Formula	Space group	Case	Method	Remark	Ionization potential [eV]
InSbSSe2	No. 156	free-standing 2D crystal, 2 layers	revTPSS	doubtful	4.81
In4PAs3	No. 8	(0 1 0) slab, 4.3 Å film	DFT-r2SCAN	-	5.40
MgZrN2	-	slab cut parallel to the (001) plane, about 11 Å thick ({11-20} on the underlying hexagonal axes), with Cd for the outermost Mg	SCAN+rVV10	-	4.08
SbP5	P21/m	(001) surface, 10.8 Å film	r2SCAN+SOC	-	4.99
Hf2CN4	P-3m1	(11-20) surface, 3.5 Å film	mTASK	-	4.52
Bi2Se2Te	-	S_Se (6-fold site) in a sheet, 1 in 14	r2SCAN-L	doubtful	5.59
MgZn3O4	-	slab cut parallel to the (100) plane, about 11 Å thick	WC	-	4.66
pyrite-type LiO2	-	(0 0 1) slab, 9.6 Å film	DFT-r2SCAN	-	5.09
In5As2Sb3	No. 8	(0 1 0) slab, 9.0 Å film	DFT (LDA)	-	4.90
La2WN4	No. 70	(0 1 0) slab, 5.3 Å film	DFT-HSE06	-	5.16
SrHOI	No. 186	(11-20) slab, 10.5 Å film	DFT-PBEsol	-	5.69
Rb2LiCrI6	P-3m1	(10-10) surface, 20.5 Å film	r2SCAN+rVV10	-	5.49
CdZn4Te5	No. 82	(1 0 0) slab, 4.9 Å film	DFT-r2SCAN	-	5.57
K2Pb2AsSb	No. 156	(11-20) slab, 4.4 Å film	DFT-r2SCAN	-	2.64
Al2PAs	No. 187	(11-20) slab, 9.1 Å film	DFT-r2SCAN	-	5.31
Sr2YSbO6	No. 14	(0 1 0) slab, 8.8 Å film	HISS+SOC	-	7.17
CoC4N2H8O4	No. 12	free-standing 2D crystal, 2 layers	rVV10	-	4.83
Ga2Te5	No. 12	free-standing 2D crystal, 1 layer	DFT (LDA)	-	5.14
InAlSe3	-	free-standing 2D crystal	DFT-PBEsol	doubtful	6.16
BeZn3S4	No. 121	(1 0 0) slab, 5.2 Å film	DFT-r2SCAN	-	6.40
AlSe	No. 186	free-standing 2D crystal, 4 layers	DFT (LDA)	-	5.52
BaSr4O5	No. 12	(0 1 0) slab, 7.3 Å film	DFT-HSE06	-	3.74
MnS2	No. 166	free-standing 2D crystal, 1 layer	DFT-HSE06	-	5.98
Li2O	Pnma	(001) surface, 5.8 Å film	rev-vdW-DF2	-	3.85
SrO4Cl2	No. 68	free-standing 2D crystal, 2 layers	HSEsol	-	5.63
SrGe2I6	-	V_I^× (next to 3 Ge) in a sheet, 27-atom cell	GAM	-	4.35
BeZnSe2	-	slab cut parallel to the (010) plane, about 8 Å thick ({110} on the underlying cubic axes)	HSE12s	-	6.31
RbLiCl2	No. 63	(1 0 0) slab, 10.2 Å film	DFT (LDA)	-	6.29
K2HgCl4	No. 12	(0 0 1) slab, 20.6 Å film	HSEsol	-	6.78
TeSe2	R-3m	sheet, 5 layers	optPBE-vdW	-	5.77
Ga4P3Sb	No. 8	(0 1 0) slab, 4.0 Å film	DFT-HSE06	-	5.80
SnSiGe2	Pmc21	(010) surface, 14.2 Å film, hydrogen-capped	HISS	-	4.68